Calculated properties

With rev-vdW-DF2, we obtain for S₃SeTaW (#156) a density of states N(E) averaged over approximately E_F ± 0.4 eV of 0.344 states/eV per atom.
Calculations on the (100) surface of GaAl2NAs2 (Imm2) (3.8 Å film) with GGA-PBE yield a mean nearest-neighbour distance of 2.036 Å, a film thickness measured between the outermost atomic centers of 2.946 Å and a separation of the closest pair of atoms of 1.830 Å.
Calculations on the (111) surface plane of AuCu3-type In₃Y (5.3 Å thick layer) with PET-OMAD-S (machine-learned potential) yield a specific surface energy of 0.84 J m⁻².
With PBE+D3(BJ), we obtain for a freestanding sheet of SSeW (#160) (3-layer-thick film) a cleaving energy of 0.66 J m⁻².
With LDA, we obtain for MoSeTe (#6) a cell volume per atom of 22.6 A^3/atom.
With GGA-PBEsol, we obtain for a carbon dopant on a nitrogen site (CN) (site 4 of 4) in Hf₂N₇Ti₅ (#12) (doped with 7.14% carbon) a density of states N(E) averaged over approximately E_F ± 0.4 eV of 0.370 states/eV per atom.
Calculations on a tin dopant on an indium site (SnIn) in AlInO₃ (#155) (1 in every 8 substituted) with optB88-vdW yield a theoretical largest energy gap near the Fermi level of 2.263 eV and a theoretical HOMO-LUMO energy gap ΔE_HL of 0.000 eV.
With LDA, we obtain for the (100) surface of Ge5Si (Imm2) (4.0 Å film, hydrogen-capped) an electron affinity χ of 2.49 eV.
With HSEsol, we obtain for a neutral interstitial lithium atom (Liᵢ) in Ga₂N₃Sc (#156) (simulation box of 48 atoms) (remark: doubtful) a net spin magnetic moment per cell of 0.500 μ_B and a maximum local spin moment of 0.036 μ_B.
Calculations on Ce substituting for Si in willemite-II Si3N4 (I-43d) (1 in 12) with GGA-PBEsol (remark: doubtful) yield a ΔE_sub of 1.44 eV.
With r²SCAN, we obtain for the (111) surface of L12 TiPt3 (Pm-3m) (11.3 Å film) a density of states N(E) averaged over approximately E_F ± 0.2 eV of 0.431 states/eV per atom.
Calculations on Al substituting for Sn in SnGe2 (P-3m1) (1 in 8) with LDA (remark: doubtful) yield a density of states N(E) averaged over approximately E_F ± 0.4 eV of 0.140 states/eV per atom.
With r²SCAN, we obtain for the (11-20) surface of TaSi3C2Ge2 (P3m1) (5.1 Å film) a theoretical bandgap energy of 0.00 eV.
With optB88-vdW, we obtain for PdSe₂ (palladium diselenide) (#61) a density of states N(E) averaged over approximately E_F ± 0.4 eV of 0.554 states/eV per atom.
With GGA-PBE, we obtain for the (010) surface plane of MoW₂ (#69) (11.3 Å thick layer) a mean nearest-neighbour distance of 2.693 Å, a film thickness measured between the outermost atomic centers of 8.840 Å and a separation of the closest pair of atoms of 2.673 Å.
Calculations on N₃Sc₂Y (#63) with r²SCAN yield a lattice parameter along the a axis of 4.659 Å, a lattice constant b of 13.87 Å, a lattice parameter c of 4.658 Å, a density ρ of 4.872 g/cc, a mean nearest-neighbour distance of 2.244 Å and a separation of the closest pair of atoms of 2.196 Å.
With r²SCAN, we obtain for AlGa₃InP₅ (#160) a lattice parameter along the a axis of 3.919 Å, a lattice parameter c of 48.19 Å, a density ρ of 3.931 g/cc, a mean nearest-neighbour distance of 2.376 Å and a separation of the closest pair of atoms of 2.353 Å.
Calculations on a sheet of In5GaSe3Te2S with revPBE (remark: doubtful) yield an electron affinity χ of 3.76 eV.
Calculations on a freestanding sheet of Ge₂Sc₂Se₅ (#164) (1-layer) with LDA yield a VBM depth below vacuum of 6.17 eV.
With SCAN, we obtain for TaV (#65) a density of states N(E) averaged over approximately E_F ± 0.2 eV of 1.688 states/eV per atom and a mean Fermi velocity ⟨v_F⟩ of 4.043 10⁵ m/s.
With r²SCAN, we obtain for the (100) surface plane of InN₃ScY (#12) (9.8 Å thick layer) a mean nearest-neighbour distance of 2.159 Å, a film thickness measured between the outermost atomic centers of 8.188 Å and a separation of the closest pair of atoms of 2.052 Å.
With PBE+D3, we obtain for the (11-20) surface plane of Cd₂S₃Te₂Zn₃ (#160) (8.2 Å thick layer) a VBM depth below vacuum of 5.37 eV.
With GGA-PBE, we obtain for BaSr2Ti3O9 (P-3m1) a mean high-frequency relative permittivity of 6.476 and a long-wavelength index of refraction (isotropic average) of 2.545.
Calculations on the (001) surface plane of orthorhombic iridium monosilicide (9.4 Å thick layer) with GGA-PBEsol yield a mean nearest-neighbour distance of 2.384 Å, a film thickness measured between the outermost atomic centers of 8.342 Å and a separation of the closest pair of atoms of 2.371 Å.